When a Hf atom (bonded to 6 O at 1.95 to 2.32 Å; 3.4 Å from the defect's centre; 1.4 Å into the monoclinic HfO2 from the interface) at an O vacancy with added 2 H (charge +4; 0.1 Å into the amorphous SiO2 from the interface) in a stack of HfO₂ (monoclinic, (001) orientation) on SiO₂ (amorphous) is calculated with r²SCAN ΔSCF on HSE06 geometries (remark: atoms' shifts narrowly missed their lab check; one small model of the interface; the passivant doesn't stay bonded at the defect; a final state kept from drawing electrons into an empty level; the frozen core made Hf's shifts 21% too large in test molecules), the Hf 4f BE shift vs. the same atom without the defect is 1.16 eV.
We ran PBEsol ΔSCF on HSE06 geometries on a Hf atom (bonded to 7 O at 2.04 to 2.37 Å; 5.3 Å into the amorphous HfO2 from the SiO2/HfO2 interface nearest the channel's lower face) in a stack of HfO2/nitrided SiO2 on Si(001) (remark: atoms' shifts narrowly missed their lab check; one small model of the interface; a final state kept from drawing electrons into an empty level; the frozen core made Hf's shifts 21% too large in test molecules) and found that its Hf 4f binding energy shift relative to the average inside the amorphous HfO₂ is 0.27 eV, its initial-state contribution to the Hf 4f core-level shift relative to the mean line inside the amorphous HfO₂ is 0.31 eV and its screening contribution to the Hf 4f binding energy shift relative to the average in the amorphous HfO₂ interior is -0.04 eV.
When a Hf atom (bonded to 6 O at 2.00 to 2.37 Å; 2.3 Å from the defect's centre; 3.6 Å into the amorphous HfO2 from the interface) at an O vacancy with added 2 H (charge +4; 5.3 Å into the amorphous HfO2 from the interface) in a stack of a-HfO₂ on a-InGaZnO₄ is calculated with HSE06 ΔSCF (remark: atoms' shifts narrowly missed their lab check; one small model of the interface; includes a wider rearrangement of the stack; the passivant doesn't stay bonded at the defect; the frozen core made Hf's shifts 21% too large in test molecules), the ΔBE(Hf 4f) vs. the interior mean of defect-free amorphous HfO₂ is 0.71 eV.
When a Hf atom (bonded to 7 O at 1.98 to 2.68 Å and 1 H at 2.04 Å; bonded to the added H; 0.8 Å into the orthorhombic Hf0.5Zr0.5O2 from the interface) at an O vacancy with added H (charge +1; 0.8 Å into the orthorhombic Hf0.5Zr0.5O2 from the interface) in a stack of o-Hf₀.₅Zr₀.₅O₂(100) on a-SiO₂ is calculated with HSE06 ΔSCF (remark: atoms' shifts narrowly missed their lab check; one small model of the interface; the alloy is an ordered stand-in; the frozen core made Hf's shifts 21% too large in test molecules), the Hf 4f BE shift vs. the same atom without the defect is 0.44 eV.